| Formula | Symmetry | System | Functional | Remark | γ_surf [J/m^2] | experiment |
|---|---|---|---|---|---|---|
| zinc-blende indium antimonide(110) | No. 216 | 9.4 Å film | PW91 | doubtful: it includes the strain energy of another functional's geometry | 0.39 | - |
| monoclinic NiCu(100) | No. 12 | 12.1 Å film | GGA-PBEsol | - | 1.99 | - |
| monoclinic NiFe(100) | No. 12 | 4.1 Å film | MEAM (force field) | - | 1.93 | - |
| marcasite lithium superoxide(001) | No. 58 | 5.3 Å film | GGA-PBE | - | 0.20 | - |
| rhombohedral AgAl(11-20) | No. 166 | 10.2 Å film | WC | doubtful: it includes the strain energy of another functional's geometry | 1.11 | - |
| trigonal EuMg2Bi2(0001) | No. 164 | 15.3 Å film | r²SCAN+D4 | doubtful: it includes the strain energy of another functional's geometry | 0.61 | - |
| tetragonal SiHfO4(100) | No. 125 | 10.1 Å film | GGA-PBE | doubtful: it includes the strain energy of another functional's geometry | 0.57 | - |
| monoclinic ZrTi5N6(010) | No. 12 | 13.7 Å film | GGA-PBE | - | 2.66 | - |
| rhombohedral HgZnSe2(11-20) | No. 160 | 10.4 Å film | r²SCAN | - | 0.24 | - |
| tetragonal YScAs2(110) | No. 123 | 5.6 Å film | GGA-PBEsol | - | 0.75 | - |
| AgCu | C2/m | (001) surface, 12.9 Å film | MACE-MPA-0 (machine-learned potential) | - | 0.89 | - |
| BaSnO2 | P21/c | (010) surface, 5.5 Å film | GGA-PBEsol | - | 0.24 | - |
| scheelite-type calcium molybdate(001) | No. 88 | 5.7 Å film | GGA-PBE | doubtful: it includes the strain energy of another functional's geometry | 0.40 | - |
| Ta5NbC3N3 | Amm2 | (010) surface, 4.5 Å film | PET-OMAD-S (machine-learned potential) | - | 3.36 | - |
| CrB-type nickel monoboride(001) | - | 5.9 Å film | DFT-LDA | - | 3.08 | - |
| orthorhombic V2B3(001) | No. 63 | 7.5 Å film | r²SCAN | doubtful: it includes the strain energy of another functional's geometry | 3.69 | - |
| trigonal MgIn2HfO6(11-20) | No. 164 | 7.0 Å film | r²SCAN | - | 0.91 | - |
| C40 VSi2 | P6422 | (0001) surface, 6.3 Å film | r²SCAN | doubtful: it includes the strain energy of another functional's geometry | 2.09 | - |
| rhombohedral GaAlAsSb(11-20) | No. 160 | 6.4 Å film | PET-OMAD-S (machine-learned potential) | - | 0.58 | - |
| wurtzite GaSb | P63mc | (11-20) surface, 12.9 Å film | SevenNet-l3i5 (machine-learned potential) | - | 0.38 | - |
| rhombohedral GaAlSb2(11-20) | No. 160 | 6.6 Å film | MACE-MPA-0+D3(BJ) (machine-learned potential) | - | 0.68 | - |
| Fe4Co | C2/m | (100) surface, 10.4 Å film | DFT-LDA | doubtful: it includes the strain energy of another functional's geometry | 4.06 | - |
| PtTe2 | P-3m1 | (11-20) surface, 10.1 Å film | GGA-PBE | doubtful: it includes the strain energy of another functional's geometry | 0.78 | - |
| rhombohedral Sr2N (strontium subnitride) | No. 166 | (11-20) slab, 9.5 Å film | DFT-LDA | doubtful: it includes the strain energy of another functional's geometry | 0.92 | - |
| monoclinic Sc3Al2N5(100) | No. 12 | 10.4 Å film | r²SCAN | - | 2.03 | - |
| TlSe | I4/mcm | (101) surface, 5.2 Å film | GGA-PBE | doubtful: it includes the strain energy of another functional's geometry | 0.13 | - |
| 4H-silver(0001) | No. 194 | 7.0 Å film | SCC-DFTB (tight binding) | doubtful: the k-mesh, or the interpolation on it, may be too coarse | 1.11 | Ag (Fm-3m): mean surface energy 1.13 J/m² |
| tetragonal NiCuAl2(110) | No. 123 | 8.2 Å film | GGA-PBEsol | - | 1.52 | - |
| rhombohedral InGaPAs(11-20) | No. 160 | 8.3 Å film | revPBE+D3(BJ) | doubtful: it includes the strain energy of another functional's geometry | 0.87 | - |
| orthorhombic Pd2GeSi(100) | No. 31 | 3.4 Å film | GGA-PBE | - | 1.01 | - |
| cubic MgLiSn(110) | No. 216 | 11.2 Å film | PET-MAD-S 1.6 (machine-learned potential) | - | 0.27 | - |
| ScGaN2 | P3m1 | (11-20) surface, 5.1 Å film | GGA-PBEsol | doubtful: it includes the strain energy of another functional's geometry | 1.63 | - |